Calculated properties

crystal, symmetry, system, method, remark, cell spin magnetic moment [Bohr magnetons], maximum site-projected spin moment [Bohr magnetons]
Cu2CoSnSe4, I-42m, "V substituting for Sn, 1 in 4", DFT (LDA), "doubtful: the moment doesn't fit the electron count, so bands are partly filled on this k-mesh", 0.699, 1.483